formula; space group; system; functional; remark; result
α-Al2O3; R-3c, no. 167; substitutional nickel impurity at the aluminum site (NiAl), charge -2, spin 1/2, about C1 symmetry, nucleus: O with 3 Al at 1.77 to 1.87 Å and 1 Ni at 2.00 Å, 2.0 Å from the atom with the most spin; r2SCAN on HSE06 geometries; in a test radical the isotropic part was over 25% off the all-electron value; "a_iso(¹⁷O) -7.11 MHz; A_dip(¹⁷O) (A∥ = A_iso + 2A_dip) -2.42 MHz"
m-ZrO2; -; tantalum–hydrogen complex (Ta_Zr–H_i), charge -1, C1 symmetry, local vibrational mode: the 3rd highest of 3; HSE06 at r2SCAN's lattice; -; harmonic frequency ω 981 1/cm
non-crystalline In–Ga–Zn oxide with [In]:[Ga]:[Zn] = 5:1:3; -; "Ga atom (with a share of the trapped electrons; neighbours O at 1.87, 1.88 and 1.93 Å; nearest metal Zn at 2.46 Å; 1.42 Å from the defect) at an O vacancy (charge 0; the missing O was bonded to 1 In, 1 Ga and 1 Zn; nearest metals Ga at 1.4 Å, Zn at 1.6 Å, In at 2.1 Å, Zn at 3.3 Å and Zn at 3.4 Å)"; HSE06 ΔSCF on r2SCAN geometries; "not checked against measurements; a learned potential made the glass"; Ga 2p core-level shift (CLS) from the mean Ga binding energy in the pristine film -0.67 eV
amorphous In-Ga-Zn oxide (In:Ga:Zn = 1:3:6); -; "Ga atom (bonded to 4 O; 3.86 Å from the defect) at an O vacancy holding one H (charge +1; as H on metal; the missing O was bonded to 4 Zn; nearest metals Zn at 2.0 Å, Zn at 2.0 Å, Zn at 2.9 Å, Zn at 2.9 Å and Zn at 3.3 Å)"; LAK on r2SCAN geometries; "such values missed their lab check; a learned potential made the glass"; gallium-71 quadrupolar coupling C_Q -15.4 MHz
bare Si0.5Ge0.5(100), with buckled dimers (p(2×2)); -; "surface Ge atom (bonded to 2 Ge, and to O of the adsorbate; 0.1 Å above the adsorbate-free surface's top heavy atom) beside reacted H2O2 (split into OH (on Ge and Si) and OH (on Si)), coverage 0.82 per nm²"; r2SCAN ΔSCF on r2SCAN+rVV10 geometries; "one random arrangement of the alloy; a 3p hole stands in for the 3d one; other products may be lower"; "Ge 3d5/2 core-level binding energy (CLBE, from the surface's pre-adsorption vacuum level, aligned to one measured peak) 34.53 eV; germanium 3d5/2 core-electron binding energy shift (ΔCEBE) from the same level in the substrate 0.62 eV; Ge 3d5/2 XPS shift due to initial-state effects, measured from the substrate's own peak 0.38 eV; Ge 3d5/2 final-state shift vs. the substrate line 0.24 eV"
aqueous cleavage of the Ti-N bond of Ti(OOH)(OH)2-NHTi(OH)3 (a cluster model of titanium nitride in peroxide) by F⁻; -; 3 further explicit waters, etchant at 1 mol/L, a path on which the metal first binds the new group; ωB97M-V/SMD//B3LYP-D4; "this method missed its lab check; the metal has fewer neighbors than in many solids, so may react far more easily than its film; the metal may hold too few waters; ωB97M-V's barriers on metals are below measured ones; forms with a further bridge, which can be much lower, were left out"; "gas-phase electronic contribution to the activation free energy at 25 °C 0.4 kJ/mol; continuum solvation term of the activation Gibbs energy ΔG‡ at 25 °C 36.0 kJ/mol; zero-point energy contribution to the Gibbs free energy of activation at 25 °C -13.3 kJ/mol; thermal enthalpy part of the Gibbs energy barrier at 25 °C 0.6 kJ/mol; −TΔ‡S (25 °C) -2.7 kJ/mol"
rutile SnO2; P4_2/mnm, no. 136; nitrogen–zinc complex (NO–ZnSn), in its lowest form at each charge; r2SCAN meta-GGA; not checked against measurements; relaxation volume in charge state 0 2.9 Å^3
chlorine loss from adsorbed SiCl2CH3 (SiCl2CH3* → SiClCH3* + Cl*) on the Si/Ti-terminated C54-TiSi2(131) slab with bulk axes a < b < c; -; -; RPBE//rev-vdW-DF2; -; reaction barrier measured from the adsorbed reactant 0.07 eV
non-crystalline In–Ga–Zn oxide with [In]:[Ga]:[Zn] = 1:3:2; -; "Ga atom (with a share of the trapped electrons; neighbours O at 1.88, 1.95 and 1.98 Å; nearest metal Ga at 2.52 Å; 1.64 Å from the defect) at an O vacancy holding one H (charge -1; as H on metal; the missing O was bonded to 2 Ga and 1 Zn; nearest metals Ga at 1.5 Å, Ga at 1.6 Å, Zn at 2.0 Å, Ga at 3.5 Å and Zn at 3.5 Å)"; HSE06 ΔSCF on r2SCAN geometries; "not checked against measurements; a learned potential made the glass; metals trap two of the electrons, and in HSE06 such forms are almost never as stable as charge +1; without the cell's charged background, about 0.2 eV higher per unit of positive charge"; Ga 2p core-level shift (CLS) from the mean Ga binding energy in the pristine film -0.34 eV
hydroxylated (-111) surface of monoclinic HfO2 with 2.3 terminal and 2.3 bridging OH groups per nm²; -; Si atom (bonded to 2 Cl, and to O of the surface) of intact adsorbed SiCl2, coverage 0.76 per nm²; HSE06 ΔSCF on r2SCAN+rVV10 geometries; "its lab check passed, but had no case like this; at best metastable, as a reacted form is lower"; Si 2p3/2 core-level binding energy (CLBE, from the surface's pre-adsorption vacuum level, aligned to one measured peak) 106.85 eV
Co; Fm-3m, no. 225; self-supporting film (orientation (110), thickness 1.1 nm), 9 atomic layers, 300 K, current along [001]; GGA-PBEsol; "not checked against measurements; a lower magnetic state may have been missed"; "ballistic conductance per unit width for a Fermi level shift of -0.2 eV 18.2 G₀/nm; ballistic conductance per unit width for a Fermi level shift of -0.1 eV 19.9 G₀/nm; ballistic conductance per unit width for a Fermi level shift of +0.1 eV 19.5 G₀/nm; ballistic conductance per unit width for a Fermi level shift of +0.2 eV 19.2 G₀/nm"
monoclinic (P21/c) HfO2 with La on 3.12% of the cation sites and V on 3.12% of the cation sites; -; stress-free, one quasi-random Hf30LaVO64 cell; GGA-PBEsol; not checked against measurements; E − E_Pca2_1 -47.3 meV per formula unit
gaseous BMe2(SMe); -; name: (methanethiolato)dimethylborane; G0W0@ωB97X-D3(BJ)//ωB97X-D3(BJ); -; "IE of occupied level 7, numbered from the top with degenerate levels merged 15.0 eV; IE of occupied level 8, numbered from the top with degenerate levels merged 15.1 eV; IE of occupied level 9, numbered from the top with degenerate levels merged 15.7 eV"
gaseous Co(acac)(C4H6); -; name: (acetylacetonato)(butadiene)cobalt; binary-encounter-Bethe (BEB) theory on G0W0 levels//ωB97X-D3(BJ); "not checked against measurements; spin-contaminated"; "ionization rate constant Kiz for Maxwellian electrons at Te = 2 eV 1.1e-15 m³/s; ionization rate constant Kiz for Maxwellian electrons at Te = 3 eV 7.3e-15 m³/s; ionization rate constant Kiz for Maxwellian electrons at Te = 5 eV 4.2e-14 m³/s; ionization rate constant Kiz for Maxwellian electrons at Te = 10 eV 2.1e-13 m³/s"
lone Ta adatom on stepped Zn(0001) at the B step (triangular microfacet); -; -; transition-state theory on PBEsol; "the same calculation in r2SCAN+rVV10 missed its lab check on barriers; the prefactor is assumed, and may be tenfold off"; "terrace site-to-site jump frequency per path at 25 °C 3.2e-06 s⁻¹; terrace site-to-site jump frequency per path at 100 °C 0.019 s⁻¹; terrace site-to-site jump frequency per path at 250 °C 410 s⁻¹; terrace site-to-site jump frequency per path at 400 °C 110000 s⁻¹"
gaseous triaz; -; name: the neutral radical of the 1,3-diisopropyltriazenido ligand; binary-encounter-Bethe (BEB) theory on G0W0 levels//ωB97X-D3(BJ); not checked against measurements; energy of the electron-impact ionisation cross-section maximum 76 eV